Computed values

When SrCaGe (F-43m) is calculated with PET-OMat-S (machine-learned potential), the shear modulus (VRH average) is 18.73 GPa, the Young's modulus (Voigt–Reuss–Hill average) is 46.84 GPa, the C11 is 70.47 GPa, the C12 is 11.66 GPa, the C44 is 13.74 GPa and the ν (Hill average) is 0.250.
When Sc4As3Se (Pm-3m) is calculated with PET-OMAD-S (machine-learned potential), the shear modulus (VRH average) is 53.66 GPa, the Young's modulus (Voigt–Reuss–Hill average) is 134.2 GPa, the C11 is 213.4 GPa, the C12 is 27.79 GPa, the C44 is 36.57 GPa and the ν (Hill average) is 0.251.